DFT results

crystal & space group & functional & remark & calculated excess of the least direct gap over the band gap in mBJ [eV] \\
\hline
Zn2PN3 & Cmc21 & mBJ & - & 0.76 \\
TbS$_2$ & P2$_1$/c, no. 14 & mBJ & 4f levels left out & 0.72 \\
α-SrSiO$_3$ & C2/c, no. 15 & mBJ & - & 0.05 \\